Simulation summary

With PET-OMAD-S (machine-learned potential), we obtain for MgTe [R3m] a shear modulus (Hill average) of 10.76 GPa, a Young's modulus (Hill average) of 29.48 GPa, an elastic constant C11 of 52.96 GPa, an elastic constant C12 of 32.55 GPa, an elastic constant C13 of 27.28 GPa and an elastic constant C33 of 58.73 GPa.
Calculations on InGa<sub>5</sub>Sb<sub>4</sub>As<sub>2</sub> [P1] with DFT-PBEsol yield a shear modulus (Hill average) of 30.55 GPa, a Young's modulus (Hill average) of 77.12 GPa, a Poisson's ratio (Hill average) of 0.262, a Vickers hardness (empirical estimate) of 4.613 GPa, a longitudinal speed of sound in a polycrystal of 4.130 km/s and a transverse speed of sound in a polycrystal of 2.345 km/s.
Calculations on MgCaZn<sub>3</sub>Se<sub>5</sub> [Imm2] with SevenNet-l3i5 (machine-learned potential) yield a shear modulus (Hill average) of 14.87 GPa, a Young's modulus (Hill average) of 40.42 GPa, a Poisson's ratio (Hill average) of 0.359, a longitudinal speed of sound in a polycrystal of 4.047 km/s, a transverse speed of sound in a polycrystal of 1.899 km/s and an elastic Debye temperature of 213.8 K.
With PET-MAD-S 1.6 (machine-learned potential), we obtain for CaZnAsF [P4/nmm] a shear modulus (Hill average) of 29.95 GPa, a Young's modulus (Hill average) of 77.69 GPa, an elastic constant C11 of 139.9 GPa, an elastic constant C12 of 25.12 GPa, an elastic constant C13 of 38.86 GPa and an elastic constant C33 of 93.84 GPa.
Calculations on Ti<sub>4</sub>Si<sub>2</sub>CN [P-3m1] with PET-OMat-S (machine-learned potential) yield a shear modulus (Hill average) of 112.1 GPa, a Young's modulus (Hill average) of 277.0 GPa, an elastic constant C11 of 283.4 GPa, an elastic constant C12 of 102.0 GPa, an elastic constant C13 of 112.5 GPa and an elastic constant C33 of 359.5 GPa.
Calculations on WSn<sub>2</sub> [I4/mcm] with PET-OMAD-S (machine-learned potential) yield a shear modulus (Hill average) of 73.58 GPa, a Young's modulus (Hill average) of 186.0 GPa, an elastic constant C11 of 227.6 GPa, an elastic constant C12 of 67.69 GPa, an elastic constant C13 of 78.34 GPa and an elastic constant C33 of 285.1 GPa.
Calculations on Ag2CdSiSTe3 [Cm] with PET-OMAD-S (machine-learned potential) yield a shear modulus (Hill average) of 14.56 GPa, a Young's modulus (Hill average) of 39.49 GPa, a Poisson's ratio (Hill average) of 0.357, a longitudinal speed of sound in a polycrystal of 3.385 km/s, a transverse speed of sound in a polycrystal of 1.598 km/s and an elastic Debye temperature of 176.1 K.
With hybrid DFT (HSE06), we obtain for Sc<sub>6</sub>Zn<sub>2</sub>CO [Fm-3m] a shear modulus (Hill average) of 84.81 GPa, a Young's modulus (Hill average) of 199.6 GPa, a highest zone-centre vibration of the computed cell of 571.8 cm⁻¹, a Poisson's ratio (Hill average) of 0.177, a longitudinal speed of sound in a polycrystal of 7.259 km/s and a transverse speed of sound in a polycrystal of 4.549 km/s.
Calculations on Si<sub>6</sub>C<sub>3</sub>Sn<sub>2</sub>Ge [Fmm2] with PET-MAD-S 1.6 (machine-learned potential) yield a shear modulus (Hill average) of 57.59 GPa, a Young's modulus (Hill average) of 145.7 GPa, a highest zone-centre vibration of the computed cell of 708.7 cm⁻¹, an energy of mixing from Si2CSn and Si2CGe in the Fmm2 structure of 2.240 meV/atom, a Poisson's ratio (Hill average) of 0.265 and a longitudinal speed of sound in a polycrystal of 6.701 km/s.
With PET-MAD-S 1.6 (machine-learned potential), we obtain for Ba<sub>3</sub>SrLi<sub>3</sub>AgAs<sub>4</sub> [Cm] a shear modulus (Hill average) of 31.17 GPa, a Young's modulus (Hill average) of 74.85 GPa, a highest zone-centre vibration of the computed cell of 371.3 cm⁻¹, an energy of mixing from Ba4Li3AgAs4 and Sr4Li3AgAs4 in the Imm2 structure of 5.811 meV/atom, a Poisson's ratio (Hill average) of 0.201 and a longitudinal speed of sound in a polycrystal of 4.148 km/s.
With PET-OMAD-S (machine-learned potential), we obtain for LuAlO<sub>3</sub> [P2<sub>1</sub>/m] a shear modulus (Hill average) of 33.34 GPa, a Young's modulus (Hill average) of 91.33 GPa, a Poisson's ratio (Hill average) of 0.370, a longitudinal speed of sound in a polycrystal of 5.037 km/s, a transverse speed of sound in a polycrystal of 2.291 km/s and an elastic Debye temperature of 326.4 K.
Calculations on ordered AlP<sub>0.875</sub>As<sub>0.125</sub> [F-43m] with GFN1-xTB (tight binding) yield a shear modulus (Hill average) of 36.65 GPa, a Young's modulus (Hill average) of 93.40 GPa, an elastic constant C11 of 101.5 GPa, an elastic constant C12 of 52.68 GPa, an elastic constant C44 of 48.17 GPa and a Poisson's ratio (Hill average) of 0.274.
With MACE-MPA-0 (machine-learned potential), we obtain for BaSr<sub>2</sub>Ca<sub>2</sub>Mg [I-4m2] a shear modulus (Hill average) of 7.67 GPa, a Young's modulus (Hill average) of 19.46 GPa, a highest zone-centre vibration of the computed cell of 160.7 cm⁻¹, an energy of mixing from BaCa4Mg and BaSr4Mg in the P4/mmm structure of 9.95 meV/atom, a Poisson's ratio (Hill average) of 0.269 and a longitudinal speed of sound in a polycrystal of 3.108 km/s.
With PET-OMAD-S (machine-learned potential), we obtain for Ga2BiSb [P-4m2] a shear modulus (Hill average) of 21.05 GPa, a Young's modulus (Hill average) of 54.32 GPa, a highest zone-centre vibration of the computed cell of 200.8 cm⁻¹, an energy of mixing from GaSb and GaBi in the F-43m structure of 6.535 meV/atom, a Poisson's ratio (Hill average) of 0.290 and a longitudinal speed of sound in a polycrystal of 3.310 km/s.
With DFT-PBEsol, we obtain for CsKS [R-3m] a shear modulus (Hill average) of 7.66 GPa, a Young's modulus (Hill average) of 19.98 GPa, an elastic constant C11 of 25.91 GPa, an elastic constant C12 of 11.62 GPa and an elastic constant C13 of 13.17 GPa.
With DFT-PBEsol, we obtain for Ca<sub>2</sub>HgF<sub>6</sub> [Immm] a shear modulus (Hill average) of 32.17 GPa, a Young's modulus (Hill average) of 86.30 GPa, a Poisson's ratio (Hill average) of 0.342, a longitudinal speed of sound in a polycrystal of 4.999 km/s and a transverse speed of sound in a polycrystal of 2.452 km/s.